| Compound | Space group | Case | Functional | Remark | Result |
|---|---|---|---|---|---|
| Be3Ni(100) slab | #51 | - | RPBE | - | H adsorption energy (RPBE) -0.55 eV |
| Cu7S4 | Pnma | (101) surface, slab: large | RPBE | - | H adsorption energy (RPBE) 0.25 eV |
| Al2RuMg(100) slab | #225 | - | RPBE | - | H adsorption energy (RPBE) -0.22 eV |
| Ni2SnSb | P-6m2 | (10-10) surface | RPBE | - | H adsorption energy (RPBE) -0.31 eV |
| Heusler ZnCo2Ge(110) slab | - | slab: large | RPBE | - | H adsorption energy (RPBE) -0.54 eV; S adsorption energy (RPBE) -1.47 eV; DFT-RPBE ΔΔE_ads(H − S) 0.93 eV |
| ScYSb2(10-14) slab | #166 | slab: large | RPBE | - | H adsorption energy (RPBE) 0.77 eV; adsorption energy of CO calculated with the RPBE functional -0.53 eV; difference in adsorption energy (H minus CO) calculated with the RPBE functional 1.30 eV |
| Au6Pd17Ti3Mg2(001) slab | #2 | slab: large | RPBE | - | H adsorption energy (RPBE) -0.08 eV; adsorption energy of OH calculated with the RPBE functional 1.21 eV; difference in adsorption energy (H minus OH) calculated with the RPBE functional -1.29 eV |
| GaCuNi2(112) slab | #139 | - | RPBE | relaxed again to a volume 8% larger than its try's | H adsorption energy (RPBE) -0.57 eV; adsorption energy of CH3 calculated with the RPBE functional 0.88 eV; difference in adsorption energy (H minus CH3) calculated with the RPBE functional -1.44 eV |
| Fe2Mn3(01-15) slab | #166 | - | RPBE | relaxed again to an a axis 7% shorter than its try's | H adsorption energy (RPBE) -0.54 eV; Cl adsorption energy (RPBE) -1.33 eV; DFT-RPBE ΔΔE_ads(H − Cl) 0.80 eV |
| Pt23Ti3Mg2(0001) slab | #166 | slab: large | RPBE | - | H adsorption energy (RPBE) -0.28 eV; adsorption energy of OH calculated with the RPBE functional 1.15 eV; difference in adsorption energy (H minus OH) calculated with the RPBE functional -1.43 eV |
| Ag2In6Ga2As7Te3 | C2 | (010) surface, slab: large | RPBE | - | H adsorption energy (RPBE) -0.42 eV; Cl adsorption energy (RPBE) -0.25 eV; DFT-RPBE ΔΔE_ads(H − Cl) -0.17 eV |
| Ga3Co4Ge(110) slab | #229 | slab: large | RPBE | - | H adsorption energy (RPBE) -0.22 eV; Cl adsorption energy (RPBE) -0.58 eV; DFT-RPBE ΔΔE_ads(H − Cl) 0.36 eV |
| Rh2SiSb(001) slab | #11 | slab: large | RPBE | - | H adsorption energy (RPBE) -0.02 eV |
| BiIrSb(100) slab | #14 | - | RPBE | - | H adsorption energy (RPBE) -0.37 eV |
| Ti2BN(001) slab | #47 | slab: large | RPBE | - | H adsorption energy (RPBE) 0.07 eV |
| Nb5SbSe3(10-1) slab | #8 | - | RPBE | - | H adsorption energy (RPBE) 0.07 eV |
| CoFeSi2(010) slab | #4 | slab: large | RPBE | - | H adsorption energy (RPBE) -0.20 eV; Cl adsorption energy (RPBE) -0.99 eV; DFT-RPBE ΔΔE_ads(H − Cl) 0.79 eV |
| Sn3Pt2Zr(111) slab | #224 | - | RPBE | - | H adsorption energy (RPBE) -0.43 eV |
| Rh4CuIn5 | P4/m | (310) surface | RPBE | - | H adsorption energy (RPBE) -0.22 eV |
| Ni27Bi15S16 | P1 | (001) surface | RPBE | - | H adsorption energy (RPBE) -0.39 eV |
| NiCd | Cmcm | (010) surface | RPBE | relaxed again to a volume 8% larger than its try's | H adsorption energy (RPBE) -0.16 eV |
| MnTiN2 | P4/mmm | (001) surface, slab: large | RPBE | - | H adsorption energy (RPBE) -0.15 eV; adsorption energy of OH calculated with the RPBE functional 0.20 eV; difference in adsorption energy (H minus OH) calculated with the RPBE functional -0.35 eV |
| V18PtSi18As17 | P4mm | (001) surface, slab: large | RPBE | - | H adsorption energy (RPBE) -0.09 eV; adsorption energy of OH calculated with the RPBE functional 0.40 eV; difference in adsorption energy (H minus OH) calculated with the RPBE functional -0.49 eV |
| HoCu4Al | Cmmm | (110) surface | RPBE | - | H adsorption energy (RPBE) -0.72 eV |